Calculated properties

With r²SCAN, we obtain for the (110) surface of BaPdTe in I41md (11.4 Å film) an electron affinity of 2.74 eV.

Calculations on a (110) thin film of LiCl (thickness t ≈ 12 Å) with DFT-LDA yield an electron affinity of 2.23 eV.

With r²SCAN, we obtain for tetragonal Rb$_4$IrO$_4$ (100) in I4/m, no. 87 (16.3-Å-thick slab) (remark: not the ground state) an electron affinity of 0.98 eV.

Calculations on orthorhombic PtGeTe (010) in Pca2$_1$, no. 29 (12.6-Å-thick slab) with HSE yield an electron affinity of 4.98 eV.

Calculations on trigonal Rb$_2$LiRhBr$_6$ (11$\bar{2}$0) in P$\bar{3}$m1, no. 164 (7.3-Å-thick slab) with HSE yield an electron affinity of 3.61 eV.

Calculations on rhombohedral Ag$_3$AuSe$_2$ (10$\bar{1}$0) in R32, no. 155 (8.4-Å-thick slab) with HSE yield an electron affinity of 4.67 eV.

With r²SCAN, we obtain for a freestanding sheet of CdZn$_2$Se$_3$ an electron affinity of 3.78 eV.

Calculations on a freestanding sheet of tetragonal FeWO$_4$Cl in P4/nmm, no. 129 (layer count 1) with vdW-DF-cx (remark: not the ground state) yield an electron affinity of 6.47 eV.

Calculations on the (010) surface of BaZnO2 in Pna21 (11.0 Å film) with PBEsol+D3(BJ) yield an electron affinity of 0.91 eV.

Calculations on the (010) surface of Ga2Ti2O7 in P21/c (9.8 Å film) with WC yield an electron affinity of 4.54 eV.

With DFT-LDA, we obtain for rhombohedral Li$_2$MgZnN$_2$ (11$\bar{2}$0) in R3m, no. 160 (8.7-Å-thick slab) an electron affinity of 3.16 eV.

With HSE, we obtain for trigonal SrAlSiH (11$\bar{2}$0) in P3m1, no. 156 (16.8-Å-thick slab) an electron affinity of 3.17 eV.